Calculated properties

Compound  Space group  Case  experiment  Theory  Remark  Result
orthorhombic InGaAl2P3As  Amm2, orthorhombic  Amm2 site ordering, fraction of unlike pairs = 50%  -  r2SCAN  doubtful: it includes the strain energy of another functional's geometry  ΔE relative to the Pmm2 configuration 14.10 meV per atom
FeCo2Sn3  Cmmm  +0.5% uniaxial strain along [100]  -  PBEsol  -  total magnetic moment per atom 0.3 μ_B/atom
zinc-blende SiC  -  +1.5% uniaxial strain along [110]  unstrained SiC (3C, F-43m): hole mass = 0.45 m_e  PBE  -  direction-averaged hole mass m<sub>h</sub> (harmonic mean) 0.487 mₑ; E<sub>strain</sub> 2.911 meV per atom; uniaxial stress (tension positive) 6.471 GPa
GeF<sub>2</sub>  P2<sub>1</sub>2<sub>1</sub>2<sub>1</sub>  -4.5% biaxial strain in the (100) plane  -  HSE06@PBE  -  calculated bandgap energy 5.1 eV